## Cl3Hf (P6_3/mcm)
rSCAN results
calculated energy gap: 0.00 eV

## BaSrTi2O6 (Fm-3m)
PBEsol results
frequency of the lowest Γ-point optical mode (negative values denote imaginary frequencies): -133.2 1/cm

## BaClPSn (R3m)
revTPSS results
remark: doubtful: it includes the strain energy of another functional's geometry
ΔHf: -1.17 eV/atom

## AuPdSn8 (C222), ε_[010] = -1.5%, uniaxial
LDA results
electronic density of states near the Fermi level (within about 0.2 eV): 0.366 states/eV per atom
E_strained − E_unstrained: 1.201 meV atom⁻¹
uniaxial normal stress (compression negative): -1.071 GPa

## WZn6Zr (P4/mmm)
PBE results
calculated energy gap: 0.00 eV

## Ga2AlAsSb2 (P3m1)
PBEsol results
atomic volume: 26.6 A^3/atom

## BiLi3Se3 (R3c)
LDA results
harmonic average of the effective mass of holes over crystal directions: 0.700 m0

## In3GaP4 (Cm)
LDA results
remark: doubtful: it includes the strain energy of another functional's geometry
ΔHf: -0.23 eV/atom